MgHg₆Se₅Te₂ (space group R3m) ((0001) in-plane biaxial strain of -0.8%) was studied in r2SCAN meta-GGA, where its strain normal to the (0001) plane equals 0.709 %.
KNa₂POS₃ (space group Cm) (ε_biax = +4.5% in the (001) plane, all other strains zero) was studied in DFT (PBEsol), where its energy relative to the unstrained cell equals 14.07 meV/atom and its mean in-plane stress, positive in tension equals 2.044 GPa.
Within r2SCAN meta-GGA, Mg₂CdBN₃ (space group P6₃/mmc) is found to have a density of 3.697 g/cm³, a mean distance to the nearest neighbour of 1.779 Å, a lattice constant a of 3.684 Å, a lattice constant c of 16.35 Å and a mean distance from the Cd site to its 3 nearest neighbours of 2.127 Å.
Within DFT (PBEsol), In₄SnO₈ (space group C2/m) (uniaxial strain ε = -2.4% along [001]) is found to have an energy relative to the unstrained cell of 2.290 meV/atom and a uniaxial stress, positive in tension of -2.119 GPa.
Sc₃InN₄ (space group Cmmm) was studied in DSH, where its calculated band gap equals 2.05 eV.
Within MACE-MPA-0 (machine-learned potential), Sr₂TlInBrCl₅ (space group P1) is found to have an energy of formation of -1.93 eV per atom.
Within DFT (PBEsol), RhCu₂In (space group P4/mmm) (uniaxial strain ε = -1.2% along [001]) is found to have a volume of 13.9 Å³ per atom.
Within r2SCAN0, ZrAs2O6F2 (space group P-3m1) (at 6 GPa) is found to have a calculated smallest direct gap of 6.842 eV.